Computed values

We ran HSE06 on r2SCAN geometries on a Ga atom (neighbours O at 1.85, 1.91 and 1.91 Å; H at 1.60 Å; nearest metal Zn at 2.84 Å; 1.6 Å from the defect) at an O vacancy holding one H (charge +1; as H on metal; the missing O was bonded to 1 Ga and 3 Zn; nearest metals Ga at 1.7 Å, Zn at 2.1 Å, Zn at 2.4 Å, Zn at 2.8 Å and Zn at 3.3 Å) in amorphous oxide with a metal composition of In:Ga:Zn = 1:3:6 (remark: such values missed their lab check; a learned potential made the glass) and found that its ⁷¹Ga C_Q is -11.7 MHz and its ηQ is 0.38.

When the aqueous conversion of [Fe(C2H3O2)2(H2O)4]⁺ (octahedral, sextet, ligand bound by 2 carboxyl O) to [Fe(C2H3O2)2(H2O)3]⁺ (octahedral, sextet, ligand bound by 3 carboxyl O) (balanced by liquid water; ligand, in any protonation state: acetate) is calculated with PBE0-D3(BJ)/SMD//B3LYP-D4 with no outer waters (remark: not checked against measurements), the change in standard Gibbs free energy at 25 °C is 4.2 kJ/mol.

When loss of a C atom from CH3C(CH2)NC* to the Ni/Si-terminated NiSi(111) surface, leaving CH3C(CH2)N* + C* is calculated with harmonic transition-state theory on optB88-vdW//rev-vdW-DF2 (remark: the same calculation in rev-vdW-DF2 missed its lab check on barriers; the surface itself rearranges; the barrier may be far too high, as the path may not begin at the reactant's lowest pose), the log10 k_fwd (s⁻¹) at 200 °C is 0.5, the log10 k_fwd (s⁻¹) at 300 °C is 2.9, the log10 k_fwd (s⁻¹) at 400 °C is 4.6 and the log10 kb (s⁻¹ per site, unit coverages) at 300 °C is -1.1.

When aqueous [Co(C2H5O7P2)(H2O)4]⁻ (octahedral, quartet, ligand bound by 2 phosphoryl O, protonated at alcohol O and phosphoryl O; ligand, in any protonation state: 1-hydroxyethane-1,1-diphosphonate) is calculated with ωB97M-V/SMD//B3LYP-D4 with 12 explicit outer waters, the intrinsic atomic orbital charge summed over the explicit outer waters is -0.20 e.

When H trapped at a vacancy of C in VC (Fm-3m) is calculated with r2SCAN+rVV10 on rescaled r2SCAN geometries (remark: not checked against measurements; run without spin, though r2SCAN would give the crystal moments), the log₁₀ cv for 50% H trapping at 100 °C (cv in vacancies per host atom) is -26.3, the log₁₀ cv for 50% H trapping at 400 °C (cv in vacancies per host atom) is -14.5 and the log₁₀ cv for 50% H trapping at 800 °C (cv in vacancies per host atom) is -9.1.

We ran rev-vdW-DF2 on Et2O adsorbed on bare Cu(111) (intact molecule, surface coverage 1.14 nm^-2) (remark: the same calculation in r2SCAN+rVV10 missed its lab check) and found that its E_slab+ads − E_slab − E_ads,free is -0.52 eV.

When the reaction SiHF2* → SiF2* + H* on Rh(211) is calculated with r2SCAN+rVV10//rev-vdW-DF2 (remark: the same calculation in rev-vdW-DF2 missed its lab check; the saddle is mainly another motion than the bond's breaking; the slab's lower magnetic state isn't used), the reaction barrier measured from the adsorbed reactant is 0.03 eV.

We ran r2SCAN + T-matrix and Boltzmann transport on Zn_Ga in hexagonal GaN (direction-averaged, q = -1, n_def = 1e20 cm⁻³, carrier-phonon scattering not included) (remark: this method missed its lab check on dopants that give free carriers; the defect's scattering is probably a little low) and found that its LTC at 300 K with a 20 nm boundary MFP is 18.9 W/m-K, its LTC at 300 K with a 100 nm boundary MFP is 48.9 W/m-K and its LTC at 300 K with a 1000 nm boundary MFP is 109 W/m-K.

When an O vacancy with added 2 H near the interface of amorphous Al2O3 on bixbyite In2O3(001) (1.2 Å into the amorphous Al2O3 from interface 1) is calculated with HISS (remark: one site in one model; a lower structure may be missing; the passivant doesn't stay bonded at the defect; includes a wider rearrangement of the stack; its depth differs with its charge; not checked against measurements), the ΔEr (exothermic if negative) for passivation with H2 molecules as the atom source or sink, at εF = midgap of In2O3 (bixbyite) is -3.27 eV.

When the I-loss channel forming VI3⁻ in DEA to gaseous VI4 is calculated with B2GP-PLYP-D3(BJ)//ωB97X-D3(BJ) (remark: not checked against measurements), the thermochemical threshold at 0 K is -0.73 eV.

We ran r2SCAN + a Boltzmann size-effect model on LuRh3B2 (P6/mmm) (averaged over orientations, single crystal with fully diffuse surfaces) (remark: not checked against measurements; its bulk resistivity comes from a calculation that missed its lab check) and found that its electrical resistivity as a 5 nm thin film at 295 K is 94.7 μΩ cm, its electrical resistivity as a 10 nm thin film at 295 K is 79.3 μΩ cm, its electrical resistivity as a 20 nm thin film at 295 K is 71.5 μΩ cm and its electrical resistivity as a 50 nm thin film at 295 K is 67.1 μΩ cm.

When the polar Pca2₁ phase of Hf0.5Zr0.5O2 with 6.25 cat.% Al and compensating vacancies on 1.56% of O sites ((001) epitaxial film, biaxial strain of -3%, alloy modelled by one Hf15Zr15Al2O63 SQS, spatially uniform switching via a tetragonal structure) is calculated with r2SCAN+rVV10, the transition-state cell volume normalised by the number of cation sites is 31.85 Å^3 and the computed bandgap energy (at the transition state) is 4.1 eV.

When H interstitial near the amorphous HfO2/amorphous SiO2 interface (d = 4.0 Å from interface 2 into a-HfO2, bonding: 1 O (q = +1), 3 Hf (q = -1)) is calculated with r2SCAN (remark: one site in one model; a metastable level in HSE06; the H stays a proton, with its electrons on the stack's own atoms; not converged with the cell's size; the same calculation in HSE06 missed its lab check), the (+1/0) charge transition level above the a-HfO2 VBM is 4.20 eV.

When the reaction Ru(C6H6)(chd) → C12H13Ru* + H* (by C-H scission; Ru(C6H6)(chd) = (benzene)(1,3-cyclohexadiene)ruthenium) on bare Ru(0001) (1.01 nm² cell, gas at 10 Pa) is calculated with transition-state theory on rev-vdW-DF2//r2SCAN+rVV10 (remark: this method missed its lab check on sticking probabilities; assumes that the H is carried off; crowded by its periodic images; the adsorbed molecule has a nearly broken bond), the log10(net TOF / s⁻¹) at 150 °C, without competing reactions is 4.2, the log10(net TOF / s⁻¹) at 250 °C, without competing reactions is 4.2, the log10(net TOF / s⁻¹) at 350 °C, without competing reactions is 4.1 and the log10(net TOF / s⁻¹) at 450 °C, without competing reactions is 4.1.

We ran HSE06 on r2SCAN+rVV10 geometries on tetragonal (P42/nmc) HfO2 with Ga on 12.5% of the cation sites and Nb on 12.5% of the cation sites (stress-free, one quasi-random Hf24Ga4Nb4O64 cell) (remark: the same calculation in r2SCAN+rVV10 missed its lab check; the tetragonal cell is distorted, and is tetragonal only on average) and found that its total energy difference with respect to the polar Pca2_1 polymorph is -11.9 meV per formula unit.

When the gas-phase DEA channel ZnCl(O2CH) + e⁻ → ZnCl + O2CH⁻ is calculated with CCSD(T)//ωB97X-D3(BJ) (remark: not checked against measurements), the thermochemical threshold at 0 K is 1.17 eV.